Computed values

BaSr2Y in P4/mmm | PBEsol | formation energy 0.2 eV per atom
LiNbSe3 in R3c | HSE06 | calculated smallest direct gap 1.404 eV
Ta3W3Li4 in Amm2 | LDA | volume 16 Å³ per atom
HfN2Zr5 in C2 | r2SCAN | density of states within about 0.4 eV of the Fermi level 0.601 states/eV per atom | highest zone-centre vibration of the computed cell 499.8 cm⁻¹ | energy of mixing from Hf3N and Zr3N in the P6322 structure 0.628 meV/atom
Pb2VO4 in I4/mmm | PET-OMat-S (machine-learned potential) | volume 14 Å³ per atom
CuAu-ordered AlGaN2, at 12 GPa | PBEsol | lowest optical phonon at the zone centre (negative if imaginary) 252.8 cm⁻¹ | mean lattice thermal conductivity at 300 K 181.9 W/(m K) | lattice thermal conductivity across the c axis at 300 K 198.4 W/(m K) | lattice thermal conductivity along the c axis at 300 K 149.0 W/(m K) | mean lattice thermal conductivity at 300 K with a single isotope of each element 200.8 W/(m K)
SrLaRu2Sn2 in P4mm | mBEEF | density of states within about 0.2 eV of the Fermi level 0.694 states/eV per atom
AlIn3N3Sb in P3m1 | PET-OMat-S (machine-learned potential) (remark: without LO-TO splitting) | highest zone-center phonon 678 cm⁻¹